At the r²SCAN+rVV10 level, the (011) surface of antipolar orthorhombic (Pbca) HfO2 (long axis along a, Δμ_H2O = -1.0 eV relative to an isolated molecule's energy at 0 K, lowest-energy termination) (remark: this method missed its lab check) shows a surface energy of 1.24 J/m².
At the r²SCAN+rVV10 level, the (110) surface of zinc blende (F-43m) ZnO (in H2O at Δμ = -1.5 eV (reference: free H2O molecule at 0 K), lowest-γ termination found) (remark: not checked against measurements) shows a surface energy of 1.34 J/m² and a water coverage of 0 H2O per nm².